formula	symmetry	system	functional	remark	result
trigonal hafnium niobium molybdenum carbide (Hf$_{3}$Nb$_{2}$Mo$_{3}$C$_{4}$)	P3m1, #156	Re$_{Mo}$ defect (site 2 of 3), 1 in 12	HSEsol	doubtful: the cells may differ in a second way, such as a distortion that only some of them made, so their differences needn't come from the stated change	mean density of states in a window of roughly ±0.4 eV centred on E$_{F}$ 0.514 states/eV per atom
hexagonal calcium platinum boride (CaPt$_{3}$B)	P$\bar{6}$m2, #187	neutral N$_{i}$ defect, 30-atom cell	HSE06	-	mean density of states in a window of roughly ±0.4 eV centred on E$_{F}$ 0.234 states/eV per atom
NiAs-type NiTe	P6$_{3}$/mmc, #194	-	r2SCAN	-	mean density of states in a window of roughly ±0.4 eV centred on E$_{F}$ 0.625 states/eV per atom; shear modulus (VRH average) 31.99 GPa; Hill-averaged Young's modulus 87.22 GPa; elastic stiffness c11 164.9 GPa; elastic stiffness c12 95.43 GPa; elastic stiffness c13 72.20 GPa
TiCr2Mn	F-43m	neutral Mn-on-Cr antisite (next to 4 Cr and 4 Mn), 32-atom cell	vdW-DF2	-	mean density of states in a window of roughly ±0.4 eV centred on E$_{F}$ 0.739 states/eV per atom
tetragonal magnesium nickel silicide (MgNiSi)	P4/nmm, #129	-	r2SCAN	-	mean density of states in a window of roughly ±0.4 eV centred on E$_{F}$ 0.512 states/eV per atom
rhombohedral tantalum ruthenium carbide (Ta$_{17}$RuC$_{9}$)	R3m, #160	-	r²SCAN+SOC	-	mean density of states in a window of roughly ±0.4 eV centred on E$_{F}$ 0.304 states/eV per atom
awaruite (Ni$_{3}$Fe)	-	W$_{Ni}$ defect, 1 in 24	WC	-	mean density of states in a window of roughly ±0.4 eV centred on E$_{F}$ 0.936 states/eV per atom; spin polarisation of the electronic states near the Fermi level -52.99 %; net μ$_{spin}$ per cell 34.57 μ_B; maximum local spin moment 2.817 μ_B
orthorhombic Ca$_{6}$CuPd$_{2}$Au$_{3}$ intermetallic	Cmmm, #65	-	vdW-DF3-opt1	-	mean density of states in a window of roughly ±0.4 eV centred on E$_{F}$ 0.502 states/eV per atom; excess enthalpy over a mechanical mixture of P4/mmm Ca$_{2}$PdAu and P4/mmm Ca$_{2}$CuAu -4.963 meV per atom
tetragonal magnesium platinum phosphide (MgPt$_{5}$P)	P4/mmm, #123	As$_{P}$ defect, 1 in 4	r2SCAN	-	mean density of states in a window of roughly ±0.4 eV centred on E$_{F}$ 0.393 states/eV per atom
HfTe3	P21/m	Sn substituting for Hf, 25% Sn	rMS-RPBEl	-	mean density of states in a window of roughly ±0.4 eV centred on E$_{F}$ 0.460 states/eV per atom
rhombohedral mercury rhodium fluoride (HgRhF$_{6}$)	R$\bar{3}$, #148	neutral Rh$_{i}$ defect, 32-atom cell	PBEsol	-	mean density of states in a window of roughly ±0.4 eV centred on E$_{F}$ 0.423 states/eV per atom; spin polarisation of the electronic states near the Fermi level -22.36 %; net μ$_{spin}$ per cell 0.998 μ_B; maximum local spin moment 0.205 μ_B
hexagonal titanium tin nitride (Ti$_{2}$SnN)	P6$_{3}$/mmc, #194	-	OFR2	-	mean density of states in a window of roughly ±0.4 eV centred on E$_{F}$ 0.652 states/eV per atom
Pd2B	Pnnm	Ga substituting for B, 1 in 8	vdW-DF2	-	mean density of states in a window of roughly ±0.4 eV centred on E$_{F}$ 0.310 states/eV per atom
trigonal ordered Zr$_{0.2}$Ti$_{0.8}$Se$_{2}$	P$\bar{3}$m1, #164	neutral V$_{Se}$ defect (site 2 of 5), 45-atom cell	HSE06+D3(BJ)	-	mean density of states in a window of roughly ±0.4 eV centred on E$_{F}$ 0.277 states/eV per atom
tetragonal lanthanum vanadium iridium silicide (La$_{2}$VIr$_{4}$Si$_{3}$)	P$\bar{4}$m2, #115	neutral Vac$_{Ir}$ defect (site 2 of 3), 30-atom cell	r2SCAN	-	mean density of states in a window of roughly ±0.4 eV centred on E$_{F}$ 0.610 states/eV per atom; spin polarisation of the electronic states near the Fermi level -6.95 %; net μ$_{spin}$ per cell 3.257 μ_B; maximum local spin moment 1.028 μ_B
cubic ordered Hf$_{0.5}$Zr$_{0.5}$Ir$_{2}$	F$\bar{4}$3m, #216	-	LDA	-	mean density of states in a window of roughly ±0.4 eV centred on E$_{F}$ 0.911 states/eV per atom
4Ha-TaSe$_{2}$	-	P$_{Se}$ defect (site 1 of 4), 1 in 24	HSE06+D3(BJ)	-	mean density of states in a window of roughly ±0.4 eV centred on E$_{F}$ 0.538 states/eV per atom
orthorhombic molybdenum vanadium selenide (Mo$_{3}$VSe$_{8}$)	Pmm2, #25	-	rVV10	-	mean density of states in a window of roughly ±0.4 eV centred on E$_{F}$ 0.385 states/eV per atom
cubic ZrNbMoIr intermetallic	F$\bar{4}$3m, #216	-	r2SCAN	-	mean density of states in a window of roughly ±0.4 eV centred on E$_{F}$ 0.416 states/eV per atom
orthorhombic La$_{5}$Si$_{2}$Sb	Fmmm, #69	-	HISS	doubtful: the cells may differ in a second way, such as a distortion that only some of them made, so their differences needn't come from the stated change	mean density of states in a window of roughly ±0.4 eV centred on E$_{F}$ 0.962 states/eV per atom
rhombohedral barium chromium oxide (Ba$_{3}$Cr$_{2}$O$_{8}$)	R$\bar{3}$m, #166	La$_{Ba}$ defect (6-fold site), 1 in 6	r2SCAN	doubtful: the cells may differ in a second way, such as a distortion that only some of them made, so their differences needn't come from the stated change	mean density of states in a window of roughly ±0.4 eV centred on E$_{F}$ 0.302 states/eV per atom
WAs2	C2/m	Br substituting for As (6-fold site), 12.5% Br	HSE06	-	mean density of states in a window of roughly ±0.4 eV centred on E$_{F}$ 0.276 states/eV per atom
monoclinic vanadium iron germanide (V$_{4}$FeGe$_{3}$)	C2/c, #15	-	PBEsol	-	mean density of states in a window of roughly ±0.4 eV centred on E$_{F}$ 0.869 states/eV per atom; spin polarisation of the electronic states near the Fermi level -1.62 %; maximum local spin moment 1.768 μ_B
tetragonal manganese palladium silicide (MnPd$_{5}$Si)	P4/mmm, #123	neutral V$_{Pd}$ defect (11-fold site), 28-atom cell	PBEsol	-	mean density of states in a window of roughly ±0.4 eV centred on E$_{F}$ 0.399 states/eV per atom; spin polarisation of the electronic states near the Fermi level 20.38 %; net μ$_{spin}$ per cell 16.26 μ_B; maximum local spin moment 3.915 μ_B